Computed values

Crystal; System; Theory; Remark; Result
amorphous SiO2 on the (-201) surface of β-Ga2O3; "O vacancy (charge +2; 1.3 Å into the amorphous SiO2 from the interface; nearest its centre are O at 2.6 Å, O at 2.7 Å and Si at 2.9 Å) in a stack"; PBEsol on HSE06 geometries; "atoms' shifts narrowly missed their lab check; one small model of the interface; includes a wider rearrangement of the stack; atoms move off their sites"; "defect-induced initial-state Si 2p CLS of a single atom at 3.3 Å from the centre of the defect 0.83 eV; defect-induced initial-state O 1s CLS of a single atom at 3.5 Å from the centre of the defect 1.04 eV; defect-induced initial-state O 1s CLS of a single atom at 3.7 Å from the centre of the defect 0.67 eV; defect-induced initial-state O 1s CLS of a single atom at 3.8 Å from the centre of the defect -0.22 eV; defect-induced initial-state Si 2p CLS of a single atom at 3.9 Å from the centre of the defect 0.68 eV; defect-induced initial-state O 1s CLS of a single atom at 3.9 Å from the centre of the defect 0.60 eV"
H segregated at the Σ5 (210)[001] symmetric tilt grain boundary in fcc Au; 0.76 nm² per solute atom; RPBE; only its sign in r2SCAN was checked against measurements; Δ(2γ_int) per solute atom in the Rice-Wang model, solute at its most stable site on either fracture surface (negative = embrittling) -0.47 eV